Computed values

compound; system; theory; remark; result
a-Al2O3 (7.2 OH/nm²); "reaction Mo(cht)(CO)3 → Mo(cht)(CO)2* + CO (Mo(cht)(CO)3 = tricarbonyl(cycloheptatriene)molybdenum) at a full inhibitor layer of bis(dimethylamino)dimethylsilane (bound by SiMe2(NMe2)2 + H* → SiC4H12N* + C2H7N; 1.8 per nm²), 1.11 nm² cell, gas at 10 Pa"; transition-state theory on optB88-vdW//r2SCAN+rVV10; "not checked against measurements; from a constrained structure, not a true saddle; one patch of a glass that a learned potential made; the constraint may raise the top; the slab has a lower form; with estimated vibrations"; "log10 of the net rate per site in s⁻¹ at 150 °C, ignoring competing reactions -22.1; log10 of the net rate per site in s⁻¹ at 250 °C, ignoring competing reactions -18.3; log10 of the net rate per site in s⁻¹ at 350 °C, ignoring competing reactions -15.7"
pristine (100) surface of TiN; reaction butanal → C4H7O* + H* (by C-H scission, on the surface's metal atoms), 1.16 nm² cell, gas at 10 Pa; transition-state theory on rev-vdW-DF2//r2SCAN+rVV10; "this method missed its lab check on sticking probabilities; assumes that the H is carried off"; "log10 of the net rate per site in s⁻¹ at 150 °C, ignoring competing reactions 1.9; log10 of the net rate per site in s⁻¹ at 250 °C, ignoring competing reactions 1.4; log10 of the net rate per site in s⁻¹ at 350 °C, ignoring competing reactions 1.0; log10 of the net rate per site in s⁻¹ at 450 °C, ignoring competing reactions 0.8"
bare Ru(0001) surface; "reaction Ru(EtCp)2 → C14H17Ru* + H* (by C-H scission; Ru(EtCp)2 = bis(ethylcyclopentadienyl)ruthenium) at a full inhibitor layer of methanethiol (bound by MeSH → CH3S* + ½ H2; 6.3 per nm²), less one molecule per cell,, 1.57 nm² cell, gas at 10 Pa"; transition-state theory on rev-vdW-DF2//r2SCAN+rVV10; "not checked against measurements; assumes that the H is carried off; with estimated vibrations"; "log10 of the net rate per site in s⁻¹ at 150 °C, ignoring competing reactions -6.4; log10 of the net rate per site in s⁻¹ at 250 °C, ignoring competing reactions -5.5; log10 of the net rate per site in s⁻¹ at 350 °C, ignoring competing reactions -4.8"
a-SiO2 (4.1 OH/nm²); "reaction O-[C3H9Si]* + Ru(EtCp)(dmpd) → O-Ru(EtCp)* + [C3H9Si]dmpd (Ru(EtCp)(dmpd) = (2,4-dimethylpentadienyl)(ethylcyclopentadienyl)ruthenium) at a full inhibitor layer of (dimethylamino)trimethylsilane (bound by SiMe3(NMe2) + H* → SiC3H9* + C2H7N; 2.8 per nm²), less one molecule per cell,, 1.45 nm² cell, gas at 10 Pa"; transition-state theory on HSE06-D3(BJ)//r2SCAN+rVV10; "not checked against measurements; a higher saddle may lie on the way; from a constrained structure, not a true saddle; one patch of a glass that a learned potential made; the separated products may be too high; the slab has a lower form; with estimated vibrations"; "log10 of the net rate per site in s⁻¹ at 150 °C, ignoring competing reactions -32.4; log10 of the net rate per site in s⁻¹ at 250 °C, ignoring competing reactions -25.7; log10 of the net rate per site in s⁻¹ at 350 °C, ignoring competing reactions -21.2"
bare Mo(110) surface; "reaction [CH3O3S]* + MoCl5 → Cl* + [CH3O3S]MoCl4* at a full inhibitor layer of methanesulfonic acid (bound by MeSO3H → CH3SO3* + ½ H2; 5.9 per nm²), less one molecule per cell,, 1.54 nm² cell, gas at 10 Pa"; transition-state theory on optB88-vdW//r2SCAN+rVV10; "not checked against measurements; each molecule is taken to wait as the bound ion; from a constrained structure, not a true saddle; the adsorbed precursor is ionized, so this holds only at about one per cell; the product can fall back, so it assumes a further step that takes 1 s; the reference layer relaxed to a lower form; the top may be a constrained point on the way into the layer; with estimated vibrations"; "log10 of the net rate per site in s⁻¹ at 250 °C, ignoring competing reactions -11.3; log10 of the net rate per site in s⁻¹ at 400 °C, ignoring competing reactions -9.1; log10 of the net rate per site in s⁻¹ at 550 °C, ignoring competing reactions -7.7"
a-HfO2 (6.7 OH/nm²); "reaction O-[C3H9Si]* + MoCl5 → O-MoCl4* + [C3H9Si]Cl at a full inhibitor layer of (dimethylamino)trimethylsilane (bound by SiMe3(NMe2) + H* → SiC3H9* + C2H7N; 2.5 per nm²), less one molecule per cell,, 1.19 nm² cell, gas at 10 Pa"; transition-state theory on r2SCAN+rVV10; "not checked against measurements; one patch of a glass that a learned potential made; other bonds change too; with estimated vibrations"; "log10 of the net rate per site in s⁻¹ at 250 °C, ignoring competing reactions -10.6; log10 of the net rate per site in s⁻¹ at 400 °C, ignoring competing reactions -5.4; log10 of the net rate per site in s⁻¹ at 550 °C, ignoring competing reactions -3.6"
bare C54-TiSi2(001); "reaction [C4H9O3P]* + Ru(tmm)(CO)3 → [C4H9O3P]Ru(tmm)(CO)2* + CO (Ru(tmm)(CO)3 = tricarbonyl(trimethylenemethane)ruthenium) at a full inhibitor layer of butylphosphonic acid (bound by BuPO3H2 → PC4H10O3* + H*; 3.8 per nm²), 1.57 nm² cell, gas at 10 Pa"; transition-state theory on optB88-vdW//r2SCAN+rVV10; "not checked against measurements; the slab has a lower form; with estimated vibrations"; "log10 of the net rate per site in s⁻¹ at 150 °C, ignoring competing reactions -16.7; log10 of the net rate per site in s⁻¹ at 250 °C, ignoring competing reactions -14.0; log10 of the net rate per site in s⁻¹ at 350 °C, ignoring competing reactions -12.0"
a-Si3N4 surface bearing 4.3 NH2 groups and 4.3 NH groups per nm²; "reaction [C11H19O2]* + HfCp(NMe2)3 → NMe2* + [C11H19O2]Hf(C5H5)(NMe2)2 (HfCp(NMe2)3 = (cyclopentadienyl)tris(dimethylamido)hafnium) at a full inhibitor layer of 2,2,6,6-tetramethyl-3,5-heptanedione (enol) (bound by Hthd + NH2* → C11H19O2* + NH3; 1.7 per nm²), less one molecule per cell,, 1.16 nm² cell, gas at 10 Pa"; transition-state theory on rev-vdW-DF2//r2SCAN+rVV10; "not checked against measurements; from a constrained structure, not a true saddle; its edge-sharing tetrahedra may be unusually reactive; one patch of a glass that a learned potential made; the final products' energy is unknown; the reference layer relaxed to a lower form; the slab has a lower form; with estimated vibrations"; "log10 of the net rate per site in s⁻¹ at 150 °C, ignoring competing reactions -59.2; log10 of the net rate per site in s⁻¹ at 250 °C, ignoring competing reactions -48.8; log10 of the net rate per site in s⁻¹ at 350 °C, ignoring competing reactions -41.7"
bare W(110); reaction SiMe3Cl → SiC3H9* + Cl* (SiMe3Cl = chlorotrimethylsilane), 1.13 nm² cell, gas at 10 Pa; transition-state theory on optB88-vdW//r2SCAN+rVV10; "r2SCAN+rVV10 missed its lab check on sticking probabilities; with estimated vibrations"; "log10 of the net rate per site in s⁻¹ at 150 °C, ignoring competing reactions 1.4; log10 of the net rate per site in s⁻¹ at 250 °C, ignoring competing reactions 1.2; log10 of the net rate per site in s⁻¹ at 350 °C, ignoring competing reactions 0.9; log10 of the net rate per site in s⁻¹ at 450 °C, ignoring competing reactions -0.6"
bare Cu(111) surface; "reaction CoCp2 → C10H9Co* + H* (by C-H scission; CoCp2 = bis(cyclopentadienyl)cobalt) at a full inhibitor layer of aniline (bound by aniline → C6H6N* + ½ H2; 5.4 per nm²), less one molecule per cell,, 1.48 nm² cell, gas at 10 Pa"; transition-state theory on rev-vdW-DF2//r2SCAN+rVV10; "not checked against measurements; a higher saddle may lie on the way; an unconfirmed saddle; assumes that the H is carried off; with estimated vibrations"; "log10 of the net rate per site in s⁻¹ at 150 °C, ignoring competing reactions -36.8; log10 of the net rate per site in s⁻¹ at 250 °C, ignoring competing reactions -30.0; log10 of the net rate per site in s⁻¹ at 350 °C, ignoring competing reactions -25.4"
amorphous Ta2O5 with 4.7 OH per nm²; "reaction O-H* + MoO2Cl2 → O-MoO2Cl* + HCl at a full inhibitor layer of trimethoxy(propyl)silane (bound by Si(nPr)(OMe)3 + H* → SiC5H13O2* + CH4O; 1.6 per nm²), 1.27 nm² cell, gas at 10 Pa"; transition-state theory on ωB97M-V//r2SCAN+rVV10; "not checked against measurements; one patch of a glass that a learned potential made; the slab has a lower form; with estimated vibrations"; "log10 of the net rate per site in s⁻¹ at 250 °C, ignoring competing reactions 1.7; log10 of the net rate per site in s⁻¹ at 400 °C, ignoring competing reactions 1.2; log10 of the net rate per site in s⁻¹ at 550 °C, ignoring competing reactions 0.9"
OH-terminated disordered RuO2 layer on Ru(0001) at 3.8 OH/nm², modelling native ruthenium oxide; "reaction AcOH → OAc* + H* (by O-H scission; AcOH = acetic acid), 1.57 nm² cell, gas at 10 Pa"; transition-state theory on r2SCAN+rVV10; "this method missed its lab check on sticking probabilities; a lower path may exist; one patch of a glass that a learned potential made; the product can fall back, so it assumes a further step that takes 1 s; the saddle may be that of another motion; with estimated vibrations"; "log10 of the net rate per site in s⁻¹ at 150 °C, ignoring competing reactions 0.3; log10 of the net rate per site in s⁻¹ at 250 °C, ignoring competing reactions 0.1; log10 of the net rate per site in s⁻¹ at 350 °C, ignoring competing reactions -1.6; log10 of the net rate per site in s⁻¹ at 450 °C, ignoring competing reactions -3.3"
wz-CoO(0001) with 5.7 bridging OH nm⁻², as a model of the native oxide on cobalt; "reaction [C2H3O2]* + Hf(NMe2)4 → NMe2* + [C2H3O2]Hf(NMe2)3* (Hf(NMe2)4 = tetrakis(dimethylamido)hafnium) at a full inhibitor layer of acetic acid (bound by AcOH + OH* → C2H3O2* + H2O; 5.7 per nm²), less one molecule per cell,, 1.40 nm² cell, gas at 10 Pa"; transition-state theory on HSE06-D3(BJ)//r2SCAN+rVV10; "not checked against measurements; from a constrained structure, not a true saddle; other bonds change too; the product can fall back, so it assumes a further step that takes 1 s; the top may be a constrained point on the way into the layer; with estimated vibrations"; "log10 of the net rate per site in s⁻¹ at 150 °C, ignoring competing reactions -26.9; log10 of the net rate per site in s⁻¹ at 250 °C, ignoring competing reactions -23.2; log10 of the net rate per site in s⁻¹ at 350 °C, ignoring competing reactions -21.5"
(3 NH2 + 1 NH3) per 4 top Al atoms on AlN(0001); reaction N-H* + Ru(acac)3 → N-Ru(acac)2* + Hacac (Ru(acac)3 = tris(acetylacetonato)ruthenium), 1.00 nm² cell, gas at 10 Pa; transition-state theory on optB88-vdW//r2SCAN+rVV10; "r2SCAN+rVV10 missed its lab check on sticking probabilities; a higher saddle may lie on the way; crowded by its periodic images; the polar slab has an unscreened field"; "log10 of the net rate per site in s⁻¹ at 150 °C, ignoring competing reactions -5.1; log10 of the net rate per site in s⁻¹ at 250 °C, ignoring competing reactions -5.0; log10 of the net rate per site in s⁻¹ at 350 °C, ignoring competing reactions -5.0; log10 of the net rate per site in s⁻¹ at 450 °C, ignoring competing reactions -4.9"
a-InGaZnO4 (6.9 OH/nm²); "reaction MoO2Cl2 → MoO2Cl* + Cl* at a full inhibitor layer of (dimethylamino)trimethylsilane (bound by SiMe3(NMe2) + H* → SiC3H9* + C2H7N; 3.4 per nm²), less one molecule per cell,, 1.16 nm² cell, gas at 10 Pa"; transition-state theory on HSE06-D3(BJ)//r2SCAN+rVV10; "not checked against measurements; one patch of a glass that a learned potential made; the product can fall back, so it assumes a further step that takes 1 s; the slab has a lower form; with estimated vibrations"; "log10 of the net rate per site in s⁻¹ at 250 °C, ignoring competing reactions 4.2; log10 of the net rate per site in s⁻¹ at 400 °C, ignoring competing reactions 1.4; log10 of the net rate per site in s⁻¹ at 550 °C, ignoring competing reactions -1.2"
bare Pt(111) surface; reaction SiMe2(NMe2)2 → SiMe2(NMe2)* + NMe2* (SiMe2(NMe2)2 = bis(dimethylamino)dimethylsilane), 1.07 nm² cell, gas at 10 Pa; transition-state theory on r2SCAN+rVV10; "this method missed its lab check on sticking probabilities; its electronic state is in doubt; the product can fall back, so it assumes a further step that takes 1 s; with estimated vibrations"; "log10 of the net rate per site in s⁻¹ at 150 °C, ignoring competing reactions 1.0; log10 of the net rate per site in s⁻¹ at 250 °C, ignoring competing reactions 3.1; log10 of the net rate per site in s⁻¹ at 350 °C, ignoring competing reactions 3.5; log10 of the net rate per site in s⁻¹ at 450 °C, ignoring competing reactions 0.9"
Si(100)-(2×1):H with one H per dimer atom; reaction SiH4 → SiH3* + H* (opening one of the surface's Si-Si bonds), 1.18 nm² cell, gas at 10 Pa; transition-state theory on HSE06-D3(BJ)//r2SCAN+rVV10; r2SCAN+rVV10 missed its lab check on sticking probabilities; "log10 of the net rate per site in s⁻¹ at 150 °C, ignoring competing reactions -21.8; log10 of the net rate per site in s⁻¹ at 250 °C, ignoring competing reactions -17.1; log10 of the net rate per site in s⁻¹ at 350 °C, ignoring competing reactions -13.9; log10 of the net rate per site in s⁻¹ at 450 °C, ignoring competing reactions -11.6"
amorphous Si2N2O surface model with NH2, OH and NH groups at respective areal densities of 1.7, 3.4 and 3.4 nm⁻²; reaction O-H* + Ge2H6 → O-GeH3* + GeH4, 1.18 nm² cell, gas at 10 Pa; transition-state theory on optB88-vdW//r2SCAN+rVV10; "r2SCAN+rVV10 missed its lab check on sticking probabilities; a lower path may exist; its edge-sharing tetrahedra may be unusually reactive; one patch of a glass that a learned potential made; the saddle may be that of another motion; the slab has a lower form; with estimated vibrations"; "log10 of the net rate per site in s⁻¹ at 150 °C, ignoring competing reactions -13.9; log10 of the net rate per site in s⁻¹ at 250 °C, ignoring competing reactions -11.3; log10 of the net rate per site in s⁻¹ at 350 °C, ignoring competing reactions -9.5; log10 of the net rate per site in s⁻¹ at 450 °C, ignoring competing reactions -8.2"
a-MoO3 with 4.1 OH/nm² (Mo native oxide model); "reaction [C2H3O2]* + HfCl4 → Cl* + [C2H3O2]HfCl3* at a full inhibitor layer of acetic acid (bound by AcOH + OH* → C2H3O2* + H2O; 4.1 per nm²), less one molecule per cell,, 1.46 nm² cell, gas at 10 Pa"; transition-state theory on HSE06-D3(BJ)//r2SCAN+rVV10; "not checked against measurements; a structure isn't fully relaxed; one patch of a glass that a learned potential made; other bonds change too; the product can fall back, so it assumes a further step that takes 1 s; the reference layer relaxed to a lower form; with estimated vibrations"; "log10 of the net rate per site in s⁻¹ at 150 °C, ignoring competing reactions 1.3; log10 of the net rate per site in s⁻¹ at 250 °C, ignoring competing reactions -1.6; log10 of the net rate per site in s⁻¹ at 350 °C, ignoring competing reactions -3.6"
Cu2O(100) with bridging OH at an areal density of 5.6/nm², standing in for copper's native oxide; reaction O-H* + HfCp2Cl2 → O-Hf(C5H5)2Cl* + HCl (HfCp2Cl2 = dichlorobis(cyclopentadienyl)hafnium), 1.43 nm² cell, gas at 10 Pa; transition-state theory on rev-vdW-DF2//r2SCAN+rVV10; this method missed its lab check on sticking probabilities; "log10 of the net rate per site in s⁻¹ at 150 °C, ignoring competing reactions 2.5; log10 of the net rate per site in s⁻¹ at 250 °C, ignoring competing reactions 1.7; log10 of the net rate per site in s⁻¹ at 350 °C, ignoring competing reactions 1.1; log10 of the net rate per site in s⁻¹ at 450 °C, ignoring competing reactions 0.8"